Calculated properties

When triclinic ordered CoSbTe0.75S0.25 (space group P1) is calculated with HSE06 (remark: doubtful: it includes the strain energy of another functional's geometry), the mixing enthalpy with respect to P21/c CoSbS and P21/c CoSbTe is 43.77 meV per atom. When triclinic ordered CoSbTe0.25S0.75 (space group P1) is calculated with HSE06 (remark: doubtful: it includes the strain energy of another functional's geometry), the mixing enthalpy with respect to P21/c CoSbS and P21/c CoSbTe is 49.93 meV per atom.